Calculated properties

Formula & Space group & System & Theory & Remark & Result & measured \\
\hline
PuBr3 & Cmcm, no. 63 & - & OFR2 & doubtful: it includes the strain energy of another functional's geometry & formation energy per atom -1.92 eV/atom & formation enthalpy = -187.8 kcal/mol (298 K) \\
TiWNi2Si2 & P21/m & (100) surface, 12.1 Å film & DFT-PBEsol & - & computed E_g 0.00 eV & - \\
CoNi2Cu3Al6 & Cmmm, no. 65 & Cd incorporated on the Al sublattice (8-fold site), 8.33% Cd substitution & DFT-PBEsol & - & lattice parameter a 5.968 Å; b 17.34 Å; unit-cell parameter c 2.880 Å; ⟨d⟩ from the doped site to its 8 NNs 2.652 Å; atomic volume change ΔΩ/Ω_0 1.907 % & - \\
Pb4MgS5 & I4, no. 79 & - & DFT (r2SCAN) & - & lattice parameter a 9.215 Å; unit-cell parameter c 5.926 Å; density 6.688 g/cm³; average nearest-neighbor distance ⟨d_NN⟩ 2.700 Å; average distance between S and its 6 nearest neighbours 2.940 Å & - \\